Task: estimate the PBE+D3 result for a neutral selenium vacancy defect (site 1 of 8) in trigonal InGa₇Se₈ (indium gallium selenide) (space group No. 156) (cell size N_atoms = 48).
Answer: calculated max. energy gap near E_F 0.293 eV and calculated HOMO-LUMO energy gap ΔE_HL 0.293 eV

Q: What does r2SCAN give for germanium-site bismuth (site 2 of 3) in monoclinic Ge₃Si₁₁ (space group No. 8) (1 out of 6) (remark: doubtful)?
A: The calculated max. energy gap near E_F is 0.407 eV.